Relaxed structures from a DFT study of these cases:
- Hf(NO3)4 adsorbed on a full inhibitor layer of acetylacetone (enol) (bound by Hacac + OH* → C5H7O2* + H2O; 3.3 per nm²) on amorphous HfO2 with 6.7 OH per nm²
- the reaction [C5H7O2]* + Hf(NO3)4 → NO3* + [C5H7O2]Hf(NO3)3* at a full inhibitor layer of acetylacetone (enol) (bound by Hacac + OH* → C5H7O2* + H2O; 3.3 per nm²) on amorphous HfO2 with 6.7 OH per nm²
- the reaction O-H* + Hf(NO3)4 → O-Hf(NO3)3* + HNO3 at a full inhibitor layer of acetylacetone (enol) (bound by Hacac + OH* → C5H7O2* + H2O; 3.3 per nm²) on amorphous HfO2 with 6.7 OH per nm²
- Hf(NO3)4 adsorbed on a full inhibitor layer of acetylacetone (enol) (bound by Hacac + OH* → C5H7O2* + H2O; 3.3 per nm²), less one molecule per cell, on amorphous HfO2 with 6.7 OH per nm²
- the reaction O-H* + Hf(NO3)4 → O-Hf(NO3)3* + HNO3 at a full inhibitor layer of acetylacetone (enol) (bound by Hacac + OH* → C5H7O2* + H2O; 3.3 per nm²), less one molecule per cell, on amorphous HfO2 with 6.7 OH per nm²
- the reaction Hf(NO3)4 → Hf(NO3)3* + NO3* at a full inhibitor layer of acetylacetone (enol) (bound by Hacac + OH* → C5H7O2* + H2O; 3.3 per nm²), less one molecule per cell, on amorphous HfO2 with 6.7 OH per nm²
- the reaction [C5H7O2]* + Hf(NO3)4 → NO3* + [C5H7O2]Hf(NO3)3* at a full inhibitor layer of acetylacetone (enol) (bound by Hacac + OH* → C5H7O2* + H2O; 3.3 per nm²), less one molecule per cell, on amorphous HfO2 with 6.7 OH per nm²

They can include metastable forms and reference structures, such as a clean host or a free molecule. Learned potentials proposed many of the starting structures, and made any amorphous part.

A slab (C20H38Hf29N4O79), relaxed in r2SCAN+rVV10 with the first 49 atoms held:
170
Lattice="11.0452 0 0 -0.3012 10.8186 0 0 0 32.5" pbc="T T F"
H 3.936 6.808 6
O 4.147 7.473 6.655
H 0.503 1.544 7.021
H 2.618 3.776 7.005
O 1.034 0.885 7.479
O 1.971 3.436 7.627
H 6.892 8.544 7.691
O 1.544 9.102 7.869
O 9.528 8.735 8.066
Hf 3.057 7.979 8.209
H 4.377 10.627 8.22
O 2.018 6.307 8.3
O 4.565 9.685 8.312
O 6.901 8.257 8.61
Hf -0.088 9.996 8.559
O 10.165 4.413 8.75
Hf 2.333 1.742 8.914
O 4.261 1.958 8.916
Hf 1.026 4.792 8.981
H 6.879 6.044 8.958
O 9.872 0.572 9.287
O 6.962 5.309 9.578
O 7.571 2.533 9.751
Hf 8.725 8.243 9.782
O 1.72 0.124 9.932
Hf 5.617 9.168 10.042
O 1.548 3.061 10.13
Hf 8.717 4.309 10.109
O 3.958 7.954 10.117
Hf 5.618 2.347 10.356
O 9.403 6.454 10.389
O 10.53 9.066 10.431
O 5.564 0.263 10.567
Hf 8.797 1.012 10.78
O 7.66 9.826 10.836
O 0.983 5.385 10.872
O 5.046 4.194 10.951
O 6.887 7.56 10.973
O 9.74 2.813 11.216
Hf 6.206 5.764 11.69
O 1.466 8.172 11.661
Hf 0.733 10.249 11.7
Hf -0.152 6.857 11.828
Hf 0.517 3.438 11.92
O 7.726 4.499 11.956
O 4.279 2.079 12.061
O 6.846 1.814 12.203
Hf 3.387 7.977 12.179
O 5.192 9.052 12.168
O 9.998 0.189 12.229
O 1.032 1.508 12.356
O 4.183 6.136 12.372
O 10.286 5.048 12.623
O 2.794 10.175 12.587
Hf 5.182 0.3 12.67
O 9.405 8.13 12.748
Hf 4.09 3.936 12.817
Hf 7.361 8.72 12.765
O 2.099 4.089 13.151
O 6.798 6.873 13.446
Hf 7.433 3.177 13.613
O 6.674 10.478 13.559
O 5.793 4.329 13.653
O 0.448 9.924 13.702
O 0.397 6.881 13.895
Hf 10.763 1.078 13.968
O -0.035 3.154 14.152
O 8.844 1.763 14.255
O 3.076 8.099 14.272
O 4.404 0.141 14.597
Hf 10.227 5.126 14.617
O 3.805 2.738 14.744
Hf 10.113 8.579 14.678
Hf 2.211 10.115 14.717
O 8.233 4.754 14.781
O 7.933 8.724 14.831
Hf 1.908 3.35 14.991
O 1.52 1.256 15.095
O 6.539 1.919 15.176
H 4.794 7.396 15.16
Hf 7.961 0.191 15.25
O 9.647 10.496 15.306
O 3.329 5.236 15.381
Hf 7.415 6.633 15.369
Hf 1.887 6.855 15.356
O 9.501 6.82 15.538
O 0.908 5.02 15.683
O 5.344 6.968 15.839
O 0.965 8.637 15.788
Hf 4.825 1.535 16.01
O 6.075 10.412 16.528
O 3.154 0.049 16.77
O 9.9 4.222 16.974
O 6.618 5.349 17.043
Hf 4.317 5.508 17.033
O 4.616 3.421 17.128
H 0.546 0.197 17.246
O 8.579 0.994 17.219
O 2.839 7.018 17.215
O 7.839 7.766 17.249
H 4.265 9.035 17.524
C 6.177 9.939 17.739
H 7.307 2.957 17.763
H 0.69 9.421 17.786
C 2.554 0.027 17.935
N 10.627 4.509 17.913
H 4.964 3.179 17.999
H 5.594 7.98 17.959
C 0.816 10.482 18.011
C 7.362 5.047 18.088
O 0.082 5.639 18.12
H 2.442 7.126 18.098
C 5.156 8.959 18.139
O 5.151 1.252 18.187
O 2.575 4.542 18.305
C 8.385 7.282 18.274
C 8.409 0.486 18.367
H 2.994 3.686 18.465
C 7.312 3.657 18.599
H 9.442 9.104 18.573
C 7.157 10.313 18.63
C 8.182 5.955 18.701
O 10.93 3.627 18.784
C 9.347 8.133 19.043
H 0.431 10.714 19.001
C 3.223 0.297 19.108
O 4.747 6.096 19.129
H 10.316 7.629 19.051
C 4.528 0.792 19.194
H 10.02 1.643 19.152
H 6.42 3.493 19.211
H 8.178 3.463 19.228
H 4.907 9.027 19.193
C 9.248 0.969 19.508
H 8.731 5.625 19.566
H 7.128 9.882 19.621
O 1.927 6.845 19.779
H 9.694 0.123 20.036
H 2.681 0.16 20.029
Hf 1.355 4.825 19.997
O 1.84 2.59 20.068
O 4.447 3.418 20.071
H 9.048 8.239 20.09
H 8.627 1.487 20.244
C 4.843 6.61 20.276
C 5.207 0.761 20.527
H 6.106 1.37 20.534
C 2.572 7.641 20.594
O 10.45 5.677 20.684
H 0.982 9.057 20.664
H 6.461 5.329 20.85
H 5.167 10.544 20.766
H 6.834 7.045 20.882
C 3.917 7.523 20.85
N 1.008 2.305 20.997
C 6.057 6.306 21.104
N 4.116 3.839 21.183
H 4.53 1.106 21.309
O 3.065 4.62 21.268
C 1.749 8.651 21.325
O 0.846 1.185 21.411
O 0.373 3.318 21.429
H 4.29 8.096 21.691
H 2.355 9.462 21.725
N 10.823 6.052 21.862
O 0.99 5.782 22.109
O 4.718 3.596 22.208
H 5.834 6.355 22.168
H 1.241 8.168 22.163
O 10.083 6.622 22.616

A slab (C20H38Hf28O67), relaxed in r2SCAN+rVV10 with the first 49 atoms held:
153
Lattice="11.0452 0 0 -0.3012 10.8186 0 0 0 30" pbc="T T F"
H 3.936 6.808 6
O 4.147 7.473 6.655
H 0.503 1.544 7.021
H 2.618 3.776 7.005
O 1.034 0.885 7.479
O 1.971 3.436 7.627
H 6.892 8.544 7.691
O 1.544 9.102 7.87
O 9.528 8.735 8.066
Hf 3.057 7.979 8.209
H 4.377 10.627 8.22
O 2.018 6.307 8.3
O 4.565 9.685 8.312
O 6.901 8.257 8.61
Hf -0.088 9.996 8.559
O 10.165 4.413 8.75
Hf 2.333 1.742 8.914
O 4.261 1.958 8.916
Hf 1.026 4.792 8.981
H 6.879 6.044 8.958
O 9.872 0.572 9.287
O 6.962 5.309 9.578
O 7.571 2.533 9.751
Hf 8.725 8.243 9.782
O 1.72 0.124 9.932
Hf 5.617 9.168 10.042
O 1.548 3.061 10.13
Hf 8.717 4.309 10.109
O 3.958 7.954 10.117
Hf 5.618 2.347 10.356
O 9.403 6.454 10.389
O 10.53 9.066 10.431
O 5.564 0.263 10.567
Hf 8.797 1.012 10.78
O 7.66 9.826 10.836
O 0.983 5.385 10.872
O 5.046 4.194 10.951
O 6.887 7.56 10.973
O 9.74 2.813 11.216
Hf 6.206 5.764 11.69
O 1.466 8.172 11.661
Hf 0.733 10.249 11.7
Hf -0.152 6.857 11.828
Hf 0.517 3.438 11.92
O 7.726 4.499 11.956
O 4.279 2.079 12.061
O 6.846 1.814 12.203
Hf 3.387 7.977 12.179
O 5.192 9.052 12.168
O 9.988 0.181 12.236
O 1.02 1.501 12.362
O 4.182 6.152 12.368
O 10.279 5.048 12.577
O 2.796 10.193 12.607
Hf 5.177 0.314 12.689
Hf 4.037 3.958 12.79
O 9.398 8.116 12.778
Hf 7.346 8.694 12.787
O 2.043 4.136 13.15
O 6.781 6.866 13.498
Hf 7.41 3.177 13.602
O 5.778 4.328 13.608
O 6.666 10.449 13.593
O 0.44 9.907 13.706
O 0.406 6.864 13.891
Hf 10.733 1.07 13.964
O -0.069 3.152 14.16
O 8.819 1.753 14.296
O 3.01 8.119 14.274
O 4.382 0.211 14.643
O 3.781 2.812 14.569
Hf 10.248 5.132 14.552
O 8.285 4.756 14.715
Hf 10.111 8.597 14.698
Hf 2.222 10.129 14.703
O 7.935 8.695 14.879
Hf 1.863 3.336 15.033
O 1.503 1.235 15.081
O 6.507 1.863 15.151
Hf 7.904 0.192 15.289
O 3.219 5.31 15.301
H 4.962 6.717 15.259
O 9.617 10.501 15.321
Hf 7.504 6.643 15.438
Hf 1.843 6.862 15.369
O 9.568 6.813 15.577
O 0.777 4.984 15.826
O 0.955 8.661 15.842
Hf 4.712 1.763 15.969
O 5.464 6.506 16.064
O 6.086 10.315 16.63
O 5.439 3.706 16.748
H 6.374 3.991 16.704
O 3.149 0.193 16.854
O 2.976 3.138 16.896
Hf 4.065 5.139 17.071
O 7.533 5.176 17.077
H 0.473 0.315 17.343
O 8.574 0.887 17.341
O 2.774 6.884 17.281
O 7.896 7.798 17.358
H 4.064 9.281 17.664
H 0.819 9.574 17.691
H 2.57 2.951 17.752
H 5.279 8.051 17.931
C 6.04 9.988 17.869
C 2.497 0.341 17.958
H 2.637 7.499 18.002
C 0.826 10.606 18.048
O 5.093 1.576 18.136
H 8.591 3.039 18.209
C 8.13 5.084 18.194
C 4.954 9.046 18.242
C 8.685 7.445 18.282
H 9.576 9.379 18.316
C 8.291 0.498 18.512
O 5.253 5.882 18.785
C 8.83 6.139 18.757
C 6.935 10.454 18.822
H 7.035 3.412 18.904
C 8.073 3.754 18.851
O 2.898 4.636 18.875
C 9.505 8.505 18.956
C 3.03 0.985 19.079
C 4.331 1.506 19.136
H 0.43 10.686 19.057
H 10.504 8.121 19.171
H 9.962 1.613 19.286
H 4.741 9.052 19.311
H 9.432 5.968 19.64
C 9.166 0.969 19.651
H 8.525 3.765 19.841
H 9.044 8.794 19.904
H 6.796 10.152 19.853
H 2.426 1.004 19.976
C 2.761 5.2 20.005
C 4.97 6.252 19.961
H 0.649 5.16 20.095
H 6.603 7.613 20.101
H 9.606 0.109 20.158
H 4.979 3.121 20.344
H 8.571 1.507 20.391
C 4.875 2.035 20.431
H 5.875 1.625 20.587
C 3.722 6.038 20.572
C 1.49 4.882 20.735
C 6.068 6.913 20.743
H 1.425 3.801 20.885
H 6.792 6.148 21.039
H 4.237 1.806 21.284
H 3.552 6.433 21.564
H 5.695 7.412 21.635
H 1.413 5.391 21.694

A slab (C20H38Hf29N4O79), relaxed in r2SCAN+rVV10 with the first 49 atoms held:
170
Lattice="11.0452 0 0 -0.3012 10.8186 0 0 0 32.5" pbc="T T F"
H 3.936 6.808 6
O 4.147 7.473 6.655
H 0.503 1.544 7.021
H 2.618 3.776 7.005
O 1.034 0.885 7.479
O 1.971 3.436 7.627
H 6.892 8.544 7.691
O 1.544 9.102 7.869
O 9.528 8.735 8.066
Hf 3.057 7.979 8.209
H 4.377 10.627 8.22
O 2.018 6.307 8.3
O 4.565 9.685 8.312
O 6.901 8.257 8.61
Hf -0.088 9.996 8.559
O 10.165 4.413 8.75
Hf 2.333 1.742 8.914
O 4.261 1.958 8.916
Hf 1.026 4.792 8.981
H 6.879 6.044 8.958
O 9.872 0.572 9.287
O 6.962 5.309 9.578
O 7.571 2.533 9.751
Hf 8.725 8.243 9.782
O 1.72 0.124 9.932
Hf 5.617 9.168 10.042
O 1.548 3.061 10.13
Hf 8.717 4.309 10.109
O 3.958 7.954 10.117
Hf 5.618 2.347 10.356
O 9.403 6.454 10.389
O 10.53 9.066 10.431
O 5.564 0.263 10.567
Hf 8.797 1.012 10.78
O 7.66 9.826 10.836
O 0.983 5.385 10.872
O 5.046 4.194 10.951
O 6.887 7.56 10.973
O 9.74 2.813 11.216
Hf 6.206 5.764 11.69
O 1.466 8.172 11.661
Hf 0.733 10.249 11.7
Hf -0.152 6.857 11.828
Hf 0.517 3.438 11.92
O 7.726 4.499 11.956
O 4.279 2.079 12.061
O 6.846 1.814 12.203
Hf 3.387 7.977 12.179
O 5.192 9.052 12.168
O 9.982 0.179 12.239
O 1.015 1.499 12.358
O 4.183 6.151 12.371
O 10.276 5.048 12.563
O 2.794 10.182 12.599
Hf 5.178 0.312 12.689
Hf 4.04 3.954 12.796
O 9.401 8.116 12.783
Hf 7.346 8.696 12.789
O 2.046 4.124 13.157
O 6.778 6.872 13.502
Hf 7.409 3.174 13.604
O 5.779 4.329 13.614
O 6.662 10.445 13.591
O 0.439 9.912 13.711
O 0.419 6.854 13.885
Hf 10.722 1.072 13.963
O -0.077 3.154 14.151
O 8.811 1.753 14.313
O 3.016 8.118 14.29
Hf 10.254 5.129 14.532
O 4.361 0.23 14.621
O 3.787 2.817 14.597
O 8.297 4.755 14.694
Hf 10.114 8.607 14.7
Hf 2.223 10.122 14.707
O 7.937 8.699 14.891
Hf 1.862 3.319 15.036
O 1.488 1.25 15.076
O 6.499 1.86 15.148
H 4.997 6.67 15.218
Hf 7.892 0.184 15.304
O 3.257 5.324 15.28
O 9.615 10.506 15.327
Hf 7.521 6.649 15.441
Hf 1.833 6.854 15.375
O 9.571 6.816 15.553
O 0.789 4.979 15.809
O 0.96 8.644 15.839
Hf 4.717 1.74 15.985
O 5.471 6.491 16.049
O 5.949 10.289 16.505
H 6.427 3.94 16.736
O 3.106 0.172 16.812
O 5.481 3.689 16.765
O 2.966 3.211 16.934
Hf 4.116 5.143 17.016
O 7.632 5.173 17.074
H 4.139 8.787 17.118
H 0.413 0.258 17.194
H 9.953 3.53 17.242
O 8.396 0.762 17.369
O 2.671 6.714 17.353
O 7.847 7.771 17.389
H 2.533 2.92 17.75
C 5.832 9.896 17.722
C 8.656 5.075 17.838
H 0.72 9.551 17.751
C 2.416 0.322 17.9
H 8.434 2.959 17.89
C 9.207 3.709 18.028
C 4.723 8.957 18.016
C 0.729 10.619 17.974
H 2.588 7.341 18.076
O 5.02 1.573 18.164
C 8.728 7.469 18.253
H 5.148 8.008 18.342
C 8.011 0.397 18.528
C 9.232 6.175 18.451
H 9.451 9.451 18.506
C 6.661 10.33 18.746
O 5.23 5.873 18.792
H 4.088 9.331 18.823
C 2.937 0.928 19.04
H 9.722 3.592 18.978
H 0.305 10.803 18.957
O 1.138 3.714 19.084
H 10.06 6.027 19.131
C 9.287 8.561 19.11
C 4.25 1.403 19.151
O 3.079 4.673 19.205
H 6.594 3.796 19.291
N 1.86 4.616 19.435
H 9.775 1.185 19.463
H 10.217 8.254 19.583
C 8.74 0.961 19.716
C 5.954 5.777 19.799
H 6.453 9.994 19.752
H 2.32 0.926 19.927
H 8.569 8.816 19.892
H 8.265 1.897 20.023
C 6.701 4.52 20.096
O 1.331 5.608 20.103
H 7.752 4.746 20.284
C 4.76 1.751 20.517
H 8.702 0.278 20.565
H 5.842 1.634 20.557
O 1.381 8.604 20.588
H 4.516 2.797 20.726
C 6.085 6.855 20.742
O 3.814 7.498 20.81
H 6.302 4.108 21.027
H 7.039 6.946 21.248
C 5.074 7.67 21.159
H 4.28 1.152 21.291
H 4.986 9.729 21.632
Hf 2.141 6.774 21.666
N 1.392 9.314 21.652
O 1.016 10.447 21.703
O -0.132 6.93 21.889
O 3.388 4.945 21.951
C 5.322 8.801 22.104
H 6.376 8.889 22.36
O 1.857 8.685 22.686
N 10.851 5.998 22.765
H 4.736 8.676 23.016
N 3.907 5.358 23.055
O 0.972 5.553 23.102
O 9.833 5.578 23.222
O 3.472 6.523 23.404
O 4.708 4.739 23.681

A slab (C20H38Hf29N4O79), relaxed in r2SCAN+rVV10 with the first 49 atoms held:
170
Lattice="11.0452 0 0 -0.3012 10.8186 0 0 0 32.5" pbc="T T F"
H 3.936 6.808 6
O 4.147 7.473 6.655
H 0.503 1.544 7.021
H 2.618 3.776 7.005
O 1.034 0.885 7.479
O 1.971 3.436 7.627
H 6.892 8.544 7.691
O 1.544 9.102 7.869
O 9.528 8.735 8.066
Hf 3.057 7.979 8.209
H 4.377 10.627 8.22
O 2.018 6.307 8.3
O 4.565 9.685 8.312
O 6.901 8.257 8.61
Hf -0.088 9.996 8.559
O 10.165 4.413 8.75
Hf 2.333 1.742 8.914
O 4.261 1.958 8.916
Hf 1.026 4.792 8.981
H 6.879 6.044 8.958
O 9.872 0.572 9.287
O 6.962 5.309 9.578
O 7.571 2.533 9.751
Hf 8.725 8.243 9.782
O 1.72 0.124 9.932
Hf 5.617 9.168 10.042
O 1.548 3.061 10.13
Hf 8.717 4.309 10.109
O 3.958 7.954 10.117
Hf 5.618 2.347 10.356
O 9.403 6.454 10.389
O 10.53 9.066 10.431
O 5.564 0.263 10.567
Hf 8.797 1.012 10.78
O 7.66 9.826 10.836
O 0.983 5.385 10.872
O 5.046 4.194 10.951
O 6.887 7.56 10.973
O 9.74 2.813 11.216
Hf 6.206 5.764 11.69
O 1.466 8.172 11.661
Hf 0.733 10.249 11.7
Hf -0.152 6.857 11.828
Hf 0.517 3.438 11.92
O 7.726 4.499 11.956
O 4.279 2.079 12.061
O 6.846 1.814 12.203
Hf 3.387 7.977 12.179
O 5.192 9.052 12.168
O 9.979 0.178 12.239
O 1.013 1.497 12.357
O 4.184 6.152 12.366
O 10.273 5.047 12.561
O 2.795 10.182 12.599
Hf 5.18 0.313 12.689
Hf 4.042 3.957 12.799
O 9.401 8.118 12.784
Hf 7.346 8.694 12.792
O 2.046 4.112 13.152
O 6.782 6.869 13.508
Hf 7.41 3.173 13.605
O 5.782 4.328 13.616
O 6.664 10.442 13.595
O 0.44 9.915 13.71
O 0.421 6.85 13.878
Hf 10.718 1.07 13.961
O -0.079 3.152 14.146
O 8.811 1.753 14.316
O 3.022 8.124 14.293
Hf 10.259 5.126 14.529
O 4.363 0.234 14.619
O 3.79 2.819 14.599
O 8.3 4.753 14.702
Hf 10.116 8.611 14.7
Hf 2.226 10.122 14.706
O 7.938 8.693 14.898
Hf 1.861 3.31 15.031
O 1.484 1.252 15.077
O 6.5 1.859 15.149
O 3.27 5.344 15.22
Hf 7.889 0.184 15.31
H 5.008 6.781 15.262
O 9.612 10.506 15.326
Hf 7.537 6.647 15.446
Hf 1.829 6.856 15.369
O 9.581 6.813 15.551
O 0.799 4.972 15.8
O 0.952 8.645 15.829
Hf 4.718 1.741 15.989
O 5.485 6.522 16.071
O 5.947 10.277 16.506
H 6.44 3.94 16.731
O 3.11 0.179 16.804
O 5.493 3.698 16.765
O 2.99 3.218 16.929
H 9.699 3.42 16.998
Hf 4.114 5.16 16.956
O 7.627 5.19 17.098
H 4.134 8.755 17.132
H 0.409 0.183 17.18
O 2.676 6.692 17.316
O 8.392 0.762 17.371
O 7.903 7.779 17.406
C 5.837 9.875 17.722
H 2.579 2.947 17.763
C 8.68 5.072 17.828
H 0.772 9.519 17.795
C 2.413 0.337 17.889
C 9.234 3.699 17.952
C 4.722 8.943 18.024
C 0.742 10.595 17.975
H 8.429 2.981 18.082
O 5.026 1.562 18.166
H 2.404 7.01 18.183
C 8.772 7.46 18.273
H 5.135 7.998 18.377
C 8.015 0.381 18.528
C 9.265 6.155 18.456
H 9.478 9.445 18.566
H 9.978 3.607 18.742
C 6.675 10.302 18.742
H 4.085 9.333 18.822
O 4.863 5.774 18.948
C 2.918 0.967 19.019
H 0.312 10.798 18.952
C 4.252 1.382 19.148
H 6.323 3.701 19.147
O 2.379 4.385 19.116
H 10.095 5.996 19.129
C 9.337 8.536 19.147
H 9.776 1.168 19.473
H 10.279 8.227 19.599
C 8.739 0.945 19.72
H 6.473 9.959 19.747
N 1.561 4.956 19.821
C 5.784 5.676 19.798
H 2.305 0.96 19.908
H 8.269 1.884 20.026
C 6.528 4.393 19.962
O 1.711 6.282 19.958
H 8.632 8.759 19.952
H 7.597 4.583 20.063
O 0.629 4.434 20.386
C 4.775 1.609 20.535
H 5.862 1.626 20.537
H 8.695 0.264 20.569
C 6.152 6.729 20.692
H 4.398 2.566 20.911
H 6.202 3.956 20.91
O 1.672 9.078 20.853
O 4.064 7.801 20.964
H 7.149 6.658 21.11
H 4.404 0.842 21.215
C 5.343 7.707 21.211
O 3.454 5.193 21.816
Hf 2.33 7.129 21.761
H 5.612 9.712 21.859
O 0.068 7.357 21.989
N 1.753 9.701 21.968
O 1.771 0.034 22.109
C 5.875 8.705 22.191
H 6.954 8.628 22.311
N -0.045 6.313 22.723
O 2.18 8.96 22.944
N 4.006 5.439 22.953
O 1.103 5.791 23.016
O 9.962 5.863 23.093
H 5.393 8.557 23.161
O 3.654 6.581 23.443
O 4.77 4.699 23.49

A slab (C15H32Hf29N4O78), relaxed in r2SCAN+rVV10 with the first 49 atoms held:
158
Lattice="11.0452 0 0 -0.3012 10.8186 0 0 0 32.5" pbc="T T F"
H 3.936 6.808 6
O 4.147 7.473 6.655
H 0.503 1.544 7.021
H 2.618 3.776 7.005
O 1.034 0.885 7.479
O 1.971 3.436 7.627
H 6.892 8.544 7.691
O 1.544 9.102 7.869
O 9.528 8.735 8.066
Hf 3.057 7.979 8.209
H 4.377 10.627 8.22
O 2.018 6.307 8.3
O 4.565 9.685 8.312
O 6.901 8.257 8.61
Hf -0.088 9.996 8.559
O 10.165 4.413 8.75
Hf 2.333 1.742 8.914
O 4.261 1.958 8.916
Hf 1.026 4.792 8.981
H 6.879 6.044 8.958
O 9.872 0.572 9.287
O 6.962 5.309 9.578
O 7.571 2.533 9.751
Hf 8.725 8.243 9.782
O 1.72 0.124 9.932
Hf 5.617 9.168 10.042
O 1.548 3.061 10.13
Hf 8.717 4.309 10.109
O 3.958 7.954 10.117
Hf 5.618 2.347 10.356
O 9.403 6.454 10.389
O 10.53 9.066 10.431
O 5.564 0.263 10.567
Hf 8.797 1.012 10.78
O 7.66 9.826 10.836
O 0.983 5.385 10.872
O 5.046 4.194 10.951
O 6.887 7.56 10.973
O 9.74 2.813 11.216
Hf 6.206 5.764 11.69
O 1.466 8.172 11.661
Hf 0.733 10.249 11.7
Hf -0.152 6.857 11.828
Hf 0.517 3.438 11.92
O 7.726 4.499 11.956
O 4.279 2.079 12.061
O 6.846 1.814 12.203
Hf 3.387 7.977 12.179
O 5.192 9.052 12.168
O 9.975 0.18 12.259
O 1.012 1.496 12.358
O 4.184 6.155 12.377
O 10.29 5.045 12.596
O 2.797 10.203 12.61
Hf 5.129 0.316 12.686
Hf 4.059 3.938 12.819
O 9.413 8.113 12.776
Hf 7.363 8.681 12.752
O 2.068 4.099 13.152
O 6.801 6.87 13.483
O 6.662 10.456 13.5
Hf 7.423 3.2 13.587
O 5.798 4.375 13.598
O 0.437 9.921 13.721
O 0.403 6.863 13.908
Hf 10.758 1.083 13.979
O -0.037 3.158 14.183
O 8.843 1.78 14.281
O 3 8.107 14.261
O 3.851 2.763 14.606
Hf 10.264 5.143 14.579
O 4.405 0.159 14.68
O 8.296 4.768 14.747
Hf 10.121 8.618 14.709
Hf 2.226 10.11 14.74
O 7.938 8.746 14.828
O 6.516 1.93 15.043
Hf 7.866 0.188 15.128
O 1.528 1.224 15.089
Hf 1.925 3.323 15.052
H 5.055 6.283 15.09
O 3.22 5.239 15.31
Hf 7.505 6.665 15.431
Hf 1.873 6.848 15.383
O 9.595 10.54 15.392
O 9.557 6.86 15.609
O 0.793 4.984 15.846
O 0.965 8.65 15.841
Hf 4.83 1.671 16.044
O 5.499 6.31 15.956
O 6.516 0.035 16.661
H 6.471 3.91 16.828
O 3.098 0.047 16.894
O 3.058 3.078 16.909
O 5.542 3.634 16.899
H 0.423 0.194 17.083
Hf 4.12 5.089 17.078
H 6.059 9.992 17.064
O 7.766 5.307 17.194
O 2.881 6.884 17.239
O 7.42 7.964 17.229
H 2.645 2.889 17.762
H 0.612 9.536 17.841
C 2.364 0.276 17.928
H 2.937 7.607 17.865
C 0.651 10.621 17.955
C 8.447 5.498 18.245
C 8.193 7.927 18.238
O 4.988 1.465 18.269
H 8.976 9.896 18.259
H 9.61 3.73 18.4
O 5.245 5.992 18.747
C 8.795 6.765 18.728
O 2.919 4.624 18.848
H 0.45 0.114 18.868
C 8.419 9.239 18.934
C 8.857 4.261 18.992
C 2.84 0.955 19.059
H 7.995 3.596 19.086
H 7.464 9.733 19.128
C 4.158 1.434 19.207
O 3.83 8.881 19.376
H 9.411 6.835 19.614
H 2.155 1.077 19.888
H 8.98 9.13 19.862
H 9.272 4.479 19.975
C 2.831 5.08 20.031
C 5.007 6.221 19.969
O 1.842 8.544 20.221
H 0.761 5.358 20.335
H 6.279 7.902 20.256
N 3.066 8.968 20.273
H 4.985 2.969 20.418
C 4.623 1.946 20.542
H 1.3 3.708 20.582
C 3.828 5.844 20.635
H 6.989 6.38 20.732
C 6.061 6.953 20.748
C 1.566 4.751 20.762
H 5.469 1.342 20.879
H 3.842 1.924 21.302
O 3.352 9.489 21.425
O -0.045 10.612 21.352
H 3.714 6.106 21.677
O 10.734 7.845 21.689
H 1.631 4.945 21.831
H 5.761 7.134 21.779
N 0.666 0.768 22.099
O 0.216 1.862 22.07
Hf 1.344 9.152 22.235
N 10.079 8.031 22.79
O 1.635 0.405 22.883
O 9.027 7.541 23.023
O 2.074 7.284 23.095
O 10.709 8.817 23.608
N 2.669 7.862 24.099
O 2.509 9.142 24.085
O 3.284 7.274 24.921
